Simulation summary

1. SiOCH model surface of methylated a-SiO2 (2.8 Si-CH3/nm², 1.4 OH/nm²), tetrakis(dimethylamido)hafnium adsorbed on a full inhibitor layer of (dimethylamino)trimethylsilane (bound by SiMe3(NMe2) + H* → SiC3H9* + C2H7N; 0.7 per nm²), A = 1.45 nm² per cell: ωB97M-V//r2SCAN+rVV10 (remark: not checked against measurements; one patch of a glass that a learned potential made; the slab may have a lower form) energy change on adsorption of the intact molecule (negative if bound) -0.96 eV